| Crystal | Space group | Case | Functional | Remark | Result |
|---|---|---|---|---|---|
| amorphous In-Ga-Zn oxide (In:Ga:Zn = 1:4:1) | - | O atom (neighbours Ga at 1.90 Å (which has 4 O), In at 2.15 Å (5 O), In at 2.15 Å (4 O), Zn at 2.21 Å (5 O); 2.62 Å from the defect) at an O vacancy (charge +1; the missing O was bonded to 1 In and 2 Ga; nearest metals In at 1.4 Å, Ga at 1.8 Å, Ga at 3.2 Å, Ga at 3.3 Å and Ga at 3.4 Å) | LAK on r2SCAN geometries | not checked against measurements; a learned potential made the glass; this form is never the stable one in HSE06 | isotropic hyperfine interaction constant of the ¹⁷O nucleus -41.6 MHz; principal value of A(¹⁷O) with the smallest magnitude -30.6 MHz; principal value of A(¹⁷O) with the second-largest magnitude -30.8 MHz; oxygen-17 principal hyperfine parameter A of largest magnitude -63.5 MHz |
| acid ionization [Co(C$_2$O$_4$)(H$_2$O)$_4$](aq) ⇌ H⁺(aq) + [Co(C$_2$O$_4$)(OH)(H$_2$O)$_3$]⁻(aq) | - | ligand, in any protonation state: oxalate | LC-ωPBE-D3(BJ)/SMD//B3LYP-D4 with no outer waters and a literature proton hydration energy | the same calculation in ωB97M-V/SMD missed its lab check; the method's mean absolute error on like measurements is 4.1 log units | −log₁₀ K$_a$ (T = 25 °C) 13.1 |
| amorphous In-Ga-Zn oxide (In:Ga:Zn = 4:1:1) | - | O atom (bonded to 2 In, 1 Ga and 1 Zn; 3.92 Å from the defect) at interstitial H (charge +1; as a hydroxyl; nearest metals Zn at 2.4 Å, In at 2.5 Å, In at 2.6 Å, In at 2.7 Å and In at 2.7 Å) | LAK on r2SCAN geometries | such values missed their lab check; a learned potential made the glass | ¹⁷O quadrupolar coupling constant C_Q 1.77 MHz |
| freestanding (100)-oriented antipolar Pbca Hf$_{0.5}$Zr$_{0.5}$O$_2$ thin film with a thickness of 6 cation layers | - | indexed using lattice parameters 10.0, 5.2 and 5.1 Å, alternating planes of hafnium and zirconium, uptake of 3 H$_2$O per 27 Å² cell on each face | PBEsol on r2SCAN+rVV10 geometries | not checked against measurements | total energy referenced to the bulk monoclinic (P21/c) crystal and isolated H$_2$O molecules at T = 0 K -109.6 meV per cation; E(parent bulk) − E(monoclinic P21/c bulk) 40.9 meV per cation |
| a-SiO$_2$ with a surface OH coverage of 4.1 per nm² | - | MoO2Cl2 adsorbed on a full inhibitor layer of aniline (bound by aniline + OH* → C6H6N* + H2O; 3.4 per nm²), surface cell area 1.45 nm² | transition-state theory on ωB97M-V//r2SCAN+rVV10 | not checked against measurements; one patch of a glass that a learned potential made; the slab has a lower form; with estimated vibrations | activation energy of non-dissociative desorption at 400 °C (Arrhenius) 0.48 eV; log10 k$_{des}$ (k$_{des}$ in s⁻¹) for desorption of the intact molecule at 250 °C 11.7; log10 k$_{des}$ (k$_{des}$ in s⁻¹) for desorption of the intact molecule at 400 °C 12.8 |
| zinc-blende gallium monoarsenide | - | substitutional oxygen on the arsenic site neighboring substitutional boron on the gallium site, charge +1, atom: B with 1 O at 1.32 Å and 2 As at 2.15 Å, part of the defect | r2SCAN ΔSCF | such values missed their lab check, which had only other elements; one k-point can split like atoms by about 0.3 eV | ΔE$_B$(B 1s) relative to B_Ga (q = 0) 0.89 eV; initial-state B 1s binding-energy shift with respect to the B_Ga defect with charge 0 0.20 eV; final-state component of the B 1s CLS (vs. B_Ga with q = 0) 0.69 eV |
| the reaction Rh(EtCp)(CO)2* + O* → Rh(EtCp)(CO)* + CO2* on Rh(111) | - | - | rev-vdW-DF2 | this method puts whole depositions too far uphill | reaction energy with each species adsorbed separately 0.40 eV |
| an isolated pair of neutral Rh and Cs atoms | - | lowest electronic state found, spin-unrestricted | scalar-relativistic r2SCAN | - | total spin squared ⟨S²⟩ at an interatomic distance of 0.8 Å 2.01; total spin squared ⟨S²⟩ at an interatomic distance of 0.9 Å 0.43; total spin squared ⟨S²⟩ at an interatomic distance of 1 Å 0.00; total spin squared ⟨S²⟩ at an interatomic distance of 1.1 Å 0.00; total spin squared ⟨S²⟩ at an interatomic distance of 1.2 Å 0.00; total spin squared ⟨S²⟩ at an interatomic distance of 1.3 Å 0.00 |
| iridium | #225 | freestanding (100) thin film (t = 0.19 nm), 1 atom thick, at 300 K, current in the [001] direction | PBEsol on rescaled r2SCAN geometries | not checked against measurements; the relaxation wasn't fully converged; functionals differ widely on its moments | ballistic Landauer conductance per unit width at μ − E$_F$ = -0.2 eV 11.9 G₀/nm; ballistic Landauer conductance per unit width at μ − E$_F$ = -0.1 eV 12.2 G₀/nm; ballistic Landauer conductance per unit width at μ − E$_F$ = +0.1 eV 11.6 G₀/nm; ballistic Landauer conductance per unit width at μ − E$_F$ = +0.2 eV 11.5 G₀/nm |
| gas-phase reaction SiCl2I2 → SiCl2I + I | - | - | a collision-limit estimate on PBE0-D3(BJ) with Lindemann falloff | not checked against measurements | lg(k$_{upper}$ / s⁻¹) at 300 °C, 100 Pa of N$_2$ -10.2 |
| Cl on O's site in amorphous In-Ga oxide (In:Ga = 1:1) | - | at an O site originally bonded to Ga at 1.84 Å, Ga at 1.84 Å, In at 2.18 Å | HSE06 | a learned potential made the glass; not checked against measurements; one site in one model | energy of the oxygen vacancy filling reaction with half a molecule of Cl$_2$ (defect charge 0 unfilled and +1 filled, Fermi level at the conduction band minimum, negative if favoured) -1.78 eV; energy of the oxygen vacancy filling reaction with half a molecule of Cl$_2$ (defect charge +2 unfilled and +1 filled, Fermi level at the conduction band minimum, negative if favoured) -1.50 eV |
| underdense amorphous InGaZnO$_4$ of density 5.24 g/cm³ | - | Ga atom (bonded to 4 O; 3.33 Å from the defect) at an O vacancy holding one H (charge +1; as H on metal; the missing O was bonded to 1 In, 1 Ga and 1 Zn; nearest metals In at 2.1 Å, Zn at 2.4 Å, Ga at 3.3 Å, In at 3.5 Å and Zn at 3.7 Å) | r²SCAN | such values missed their lab check; a learned potential made the glass; includes a lasting rearrangement of the glass | nuclear quadrupole coupling constant C_Q of ⁷¹Ga 14.7 MHz; EFG asymmetry parameter η 0.58 |
| the aqueous cleavage of the Si-O bond of Si(OSi(OH)3)2F-OSi(OH)3 (a cluster model of SiO2) by water | - | 3 further explicit waters, in pure water, associative path | PBE0-D3(BJ)/SMD//B3LYP-D4 | this method missed its lab check; in ωB97M-V/SMD it lies below a neighboring minimum, so is no barrier from that side | free energy of the Si–O bond-forming transition state TS1 relative to the isolated reactants at 25 °C 45.1 kJ/mol |
| reaction Co(CO)3(NO)(g) + 2 SiH3N(CH3)2(g) → CoSi2(s) + CH3NCH2(g) + HCN(g) + 4 CO(g) + 6 H2(g) + 1/2 N2(g) | - | - | RPBE//rev-vdW-DF2 | this method missed its lab check, putting depositions too far uphill | ΔE$_{el}$ for the reaction 3.96 eV; reaction free energy ΔG(T = 200 °C, p$_i$ = 1 bar for each gas) -2.95 eV; reaction free energy ΔG(T = 300 °C, p$_i$ = 1 bar for each gas) -4.15 eV; reaction free energy ΔG(T = 400 °C, p$_i$ = 1 bar for each gas) -5.36 eV |
| pristine ($\bar{1}$11) facet of monoclinic-phase HfO$_2$ | - | ordered monolayer of the thiol C11H24OS (R-SH → RS* + H*, R = 11-hydroxyundecyl, H* on a surface anion), 2.29 molecules/nm², 1 per cell | rev-vdW-DF2 | this kind of calculation missed its lab check; such tilts were far too large | inclination of the molecular tails to the surface normal 67 degrees |
| wz-AlN:Mg,Zr with 8.33% Mg and 8.33% Zr as percentages of all cation sites | - | (0001) film, in-plane biaxial strain +2%, a single quasi-random Al$_{40}$Mg$_4$Zr$_4$N$_{48}$ configuration | r2SCAN+rVV10 | this method missed its lab check | thickness-extensional coupling factor squared, k_t² 18.6 % |
| gas-phase reaction W(OH)5 → W(OH)4 + OH | - | - | a collision-limit estimate on r2SCAN-D4//PBE0-D3(BJ) | not checked against measurements | upper-limit estimate of log10(k$_∞$ / s⁻¹) at T = 200 °C -26.8; upper-limit estimate of log10(k$_∞$ / s⁻¹) at T = 300 °C -19.0; upper-limit estimate of log10(k$_∞$ / s⁻¹) at T = 400 °C -13.5 |
| HBr/RuAl(110) adsorption system with a bare substrate | - | not dissociated, surface concentration 1.00E14 cm-2 | vdW-DF2 | at best metastable, as a reacted form is lower in r2SCAN+rVV10 | shortest bond from adsorbate Br to surface Ru 2.95 angstrom |
| the reaction Mo((CH3)3CN)2* → Mo((CH3)3CN)* + (CH3)3CN* on Si-terminated Mo3Si(110) | - | - | optB88-vdW//rev-vdW-DF2 | the same calculation in rev-vdW-DF2 missed its lab check | barrier height from the adsorbed reactant to the transition state 1.23 eV |
| Ti-doped monoclinic Hf$_{0.5}$Zr$_{0.5}$O$_2$ (P21/c) with 6.25% of cation sites substituted | - | lattice-matched to the polar phase's (111) plane under -1% biaxial strain, own minimum-energy orientation, cation disorder from a single Hf$_{15}$Zr$_{15}$Ti$_2$O$_{64}$ SQS | LDA | not checked against measurements; the monoclinic phase is strongly distorted | energy relative to the polar orthorhombic Pca2_1 film 28.8 meV per formula unit |
| wurtzite gallium mononitride | - | substitutional sodium on the gallium site, μ$_{tot}$(q = +1) = 3 μB, μ$_{tot}$(q = 0) = 2 μB | HSE06 | the spin is unsure; such barriers missed their lab check, and real ones can be far lower | non-radiative hole-capture barrier by Marcus theory, starting from charge state 0 0.00 eV |
| benzaldehyde adsorbed on Mo(110), with half a layer of O in threefold hollows (2×1) | - | coverage 0.89 per nm², intact | r2SCAN+rVV10 | not checked against measurements | E$_{ad}$ (negative values indicate attraction to the surface) -1.75 eV |
| otherwise H-covered 4H-SiC(0001) | - | reaction SiHCl3(g) → SiCl3* + H* (dissociative adsorption) at two neighbouring top atoms (bare Si and bare Si), 0.98 nm² supercell | RPBE//r2SCAN+rVV10 | not checked against measurements; its electronic state is in doubt | adsorption energy before reaction, E(adsorbed) − E(separated) 0.19 eV; energy change on going from the separated reactants to the product -1.70 eV |
| P2(a) → 2 P(a), NiSi(111), Ni/Si termination | - | - | optB88-vdW//rev-vdW-DF2 | not checked against measurements | reaction energy with each species adsorbed separately -0.61 eV |